First-principles data

Within HSE06, a (100) slab of ZrMo₄ (~7 Å slab cut parallel to {210} of the cubic parent structure, with Nb occupying the outermost Mo sites) is found to have a theoretical energy gap of 0.00 eV.
Within PBEsol, CaHfN2 in R-3m is found to have a theoretical energy gap of 0.37 eV.